formula; symmetry; system; functional; remark; result
Mo₃TiS₄Se₄; Pmm2; +1% biaxial strain parallel to (010); rev-vdW-DF2; -; atomic volume 19.6 A^3/atom
V₂Nb₃N₅; R3̄m; pressure: 2 GPa; PBEsol; -; "unit-cell parameter a 3.013 angstrom; c-axis length 36.79 angstrom; mass density 7.760 g/cm^3; average nearest-neighbor distance ⟨dNN⟩ 2.109 angstrom; minimum distance from Nb to its nearest neighbors 2.168 angstrom; longest Nb bond length in the first coordination shell 2.173 angstrom"
Pt₂Co₃Re₃; P6̄m2; +0.75% [112̄0]/[0001] shear strain; PBEsol; -; "density of states within about 0.2 eV of the Fermi energy 0.972 states/eV per atom; spin polarization P close to the Fermi level -22.75 %; largest single-site spin moment (m_max) 0.845 Bohr magnetons; E_strain 0.299 meV per atom; τ_shear 0.958 GPa"
Al₄Se₃; R3̄m; -; SCAN; doubtful: it includes the strain energy of another functional's geometry; formation energy -0.32 eV/atom
Pb3SSe2; P-3m1; -; PBEsol; -; formation energy -0.33 eV/atom
Pb2SnTiS6; Amm2; -; PET-OMat-S (machine-learned potential); -; atomic volume 29.5 A^3/atom
Si2CGe; P3m1; -; PBE; -; density of states within about 0.4 eV of the Fermi energy 0.224 states/eV per atom
PtVHfSe₆; P3m1; -; r2SCAN; -; "density of states within about 0.2 eV of the Fermi energy 0.294 states/eV per atom; spin polarization P close to the Fermi level 70.94 %; largest single-site spin moment (m_max) 1.612 Bohr magnetons"